Calculated properties

CaMgCdCl$_{6}$ (P$\bar{3}$1c, #163); r2SCAN+rVV10; absolute value of the nuclear quadrupole coupling constant of chlorine 15.6 MHz; maximum chlorine nuclear quadrupole resonance (NQR) frequency 7.96 MHz
Nb$_{4}$CuSi (P4/mcc, #124); r2SCAN meta-GGA; K$_{0}$ 193 GPa
Ca2Pd3ZnGe4 (P-4m2); r2SCAN meta-GGA; width of the hyperbolic frequency range 0.00 eV; ⟨ε$_{2}$^inter⟩ (800–2500 nm) 31
Li$_{3}$MnV(PO$_{4}$)$_{2}$F$_{2}$ (P$\bar{1}$, #2); r2SCAN+U; energy offset ΔE to the next same-spin valence band 0.28 eV
CsScGeBr$_{6}$ (P312, #149); r2SCAN+rVV10; ΔE$_{hull}$ 48 meV per atom; cohesive energy 3.50 eV atom⁻¹; ρ$_{calc}$ 3.54 g/cm3
MgNi3Al2 (P4/mmm); r2SCAN meta-GGA; bare intraband plasma frequency ħω_p 6.05 eV; minimum Drude plasma frequency over polarization directions 5.39 eV; lowest plasmon frequency 16.87 eV; Q$_{LSP}$ (−ε′/ε″) at 633 nm 0.30; solar absorptivity of the opaque material 37 %; luminous transmittance T$_{lum}$ for a 10 nm thin film 39 %
TlBiVBr6 (P-31c); r2SCAN+U+rVV10 shifted to the HSE06 gap; direct-transition absorption onset at α = 1 × 10⁴ cm⁻¹ 3.11 eV; theoretical absorption onset energy minus bandgap 0.12 eV; direct-transition absorption onset at α = 10 × 10⁴ cm⁻¹ 4.32 eV; direct contribution to the absorption coefficient at 589 nm 0.00 per μm; ideal PCE at 0.5 μm absorber thickness (direct transitions only) 3.4 %
Ba$_{2}$Ge$_{5}$N$_{8}$ (Pmn2$_{1}$, #31); r2SCAN meta-GGA; K$_{0}$ 133 GPa
Sc4Bi2N (I4/mmm); r2SCAN meta-GGA; spontaneous magnetization 0.14 T; spin polarization at E$_{F}$ -18 %
SrSi23 (Pm-3n); HSE06 hybrid DFT; theoretical E$_{g}$ 0.00 eV
Sc2TeS2 (Immm); r2SCAN+rVV10 shifted to the HSE06 gap; refractive index n$_{a}$ at 589 nm 3.94; b-axis refractive index at 589 nm 3.08; RI at 589 nm (along c) 3.90
Tl$_{3}$Bi$_{2}$TiTe$_{6}$ (C2/m, #12); r2SCAN+rVV10; absolute value of the nuclear quadrupole coupling constant of titanium 35.8 MHz; maximum titanium nuclear quadrupole resonance (NQR) frequency 7.51 MHz
VNiPt (Pmmm); r2SCAN meta-GGA; total spin moment (SOC included) 0.30 μB per formula unit
MnCu$_{5}$Ga$_{2}$ (P4/mmm, #123); r2SCAN meta-GGA; atomic volume 12.6 Å3/atom
Na$_{2}$ErSbTe$_{4}$ (P2/m, #10); r2SCAN+rVV10; atomic volume 30.9 Å3/atom
FrK$_{2}$PtO$_{2}$ (Pnnm, #58); HSE06 hybrid DFT; theoretical E$_{g}$ 1.62 eV
Bi$_{3}$Te$_{4}$ (R$\bar{3}$m, #166); r2SCAN+rVV10 (remark: elastically unstable); elastic constant C$_{11}$ 51.0 GPa; elastic constant C$_{12}$ 47.4 GPa; elastic constant C$_{13}$ 25.9 GPa; elastic constant C$_{33}$ 36.1 GPa; elastic constant C$_{44}$ 22.1 GPa; elastic constant C$_{14}$ 10.6 GPa
IrAu$_{2}$Zn$_{8}$ (Immm, #71); r2SCAN meta-GGA; absorption cross section per unit volume of a small sphere in water from 400 to 700 nm 17 μm²/μm³; absorption cross section per unit volume of a small sphere in water from 700 to 1350 nm 3.7 μm²/μm³
RbCuAl(PO$_{4}$)$_{2}$ (P2$_{1}$/c, #14); r2SCAN meta-GGA; density of states effective mass for electrons 21 mₑ; N$_{C}$ (300 K) 2.4e+21 cm^-3; gap to the next-higher conduction band in the same spin channel 0.00 eV; effective mass of holes 25 mₑ; hole DOS effective mass 21 mₑ; valence-band effective DOS at room temperature 2.5e+21 cm^-3
Mg$_{3}$Mn$_{4}$O$_{7}$ (Immm, #71); r2SCAN+U; mean atoms-in-molecules (AIM) basin volume for Mg 4.7 Å3; mean atoms-in-molecules (AIM) basin volume for Mn 9.3 Å3; mean atoms-in-molecules (AIM) basin volume for O 13.3 Å3
K2NaPuBr6 (P21/c); r2SCAN+rVV10; energy offset ΔE to the next same-spin valence band 0.00 eV; energy offset to the valence-band maximum of the other spin channel 1.87 eV
MoIr$_{3}$Al$_{2}$ (P4/mmm, #123); r2SCAN meta-GGA; ω$_{p}$ 5.06 eV; Fermi velocity v$_{F}$ (rms) 8.73 ×10⁵ m/s; product of electrical resistivity ρ and carrier mean free path λ 17.3 ×10⁻¹⁶ Ω m²; lowest Drude plasma frequency 4.66 eV; Drude plasma energy (maximum over directions) 5.25 eV; ρ$_{0λ}$ along the best axis 15.9 ×10⁻¹⁶ Ω m²
Zn2MnSbO6 (P1); r2SCAN+U; elastic constant C$_{11}$ 328 GPa; elastic constant C$_{12}$ 159 GPa; elastic constant C$_{13}$ 131 GPa; elastic constant C$_{22}$ 277 GPa; elastic constant C$_{23}$ 106 GPa; elastic constant C$_{33}$ 264 GPa
CaAu5 (F-43m); r2SCAN meta-GGA; electron occupation of the 5d subshell per gold atom 9.8; centroid of the occupied Au 5d PDOS (E$_{F}$ = 0) -4.61 eV